First-principles data

crystal	space group	functional	lowest Γ-point phonon frequency excluding acoustic modes (imaginary reported as negative) [1/cm]
Ca6Mg2N	Fm-3m, no. 225	DFT (PBEsol)	49.67
Fe3Ni2	Pmna, no. 53	DFT (PBEsol)	58.27
PdTaF6	C2/m, no. 12	rVV10	41.65
Ag2HgGeSe4	I-42m, no. 121	SevenNet-0 (machine-learned potential)	17.23
SrLaIr2Ga2	P-3m1, no. 164	SevenNet-0 (machine-learned potential)	36.10
MnFeAl2	I-4m2, no. 119	DFT (PBEsol)	211.1
SrZnO2	P3121, no. 152	rigid-ion Morse (force field)	50.94
MgZn3Se3Te	P3m1, no. 156	DFT (PBEsol)	37.41
Mg2Sn5	P4/mbm	DFT (PBEsol)	30.78
Si5CGe4	Cm, no. 8	DFT (PBEsol)	71.11
TaNb3Ti2C6	C2/m, no. 12	MACE-MPA-0 (machine-learned potential)	117.9
FePtCu	Imm2, no. 44	DFT (PBEsol)	140.0
LiRhSe2	P-3m1, no. 164	DFT (PBEsol)	182.1
NiAl12	Im-3, no. 204	EAM (force field)	120.3
LaYNi2Ge4	Amm2, no. 38	SevenNet-0 (machine-learned potential)	17.61
TiAgIn	P63/mmc, no. 194	PET-OMAD-S (machine-learned potential)	46.30